At the WC level, a (101)-oriented surface of La2PdGa10 [I4/mmm] (12.9 Å thick layer) (remark: doubtful: it includes the strain energy of another functional's geometry) shows a surface energy of 1.0 J/m^2.
At the HSE06 level, a (10-11)-cut slab of Mn3Sn2 (≈9 Å thick, Sn → Pb substitution at the outermost Sn sites) (remark: doubtful: the result may owe much to the strain of another method's geometry) shows an average DOS within approximately ±0.2 eV of the Fermi level of 0.402 states/eV per atom, a spin polarization near EF of -27.36 % and a max. atomic spin moment ms of 3.638 Bohr magnetons.
According to r2SCAN+SOC, a (10-10)-oriented surface of La3RhIn3Sn2 [P-62m] (13.3 Å thick layer) has an electron work function of 3.1 eV.
At the LDA level, a (110)-cut slab of Rb2MnCu2Te4 (~8 Å thick, indexed on the ordered crystal's axes, outermost Te replaced by S) shows an electron work function of 4.2 eV.
At the PBEsol level, neutral Ga on the Al site (site 2 of 3) in Ga3Al4BN8 [Cm] (pure-element reservoirs, 32-atom supercell) shows a formation energy of 1.8 eV.
According to PET-OMAD-S (machine-learned potential), In substituting for Ge in Li2BaCd2Ge2 [R-3m] (1 in 8) has a substitutional energy of 0.6 eV.
According to PBEsol, Sc3Mn2IrGe3 [Amm2] has a V/N of 16 A^3/atom.
According to PET-OMat-S (machine-learned potential), a Br dopant on a Se site in HfPtS2Se2 [P-3m1] (1-in-8 replacement) (remark: doubtful: it includes the strain energy of another functional's geometry) has a substitutional energy of 0.5 eV.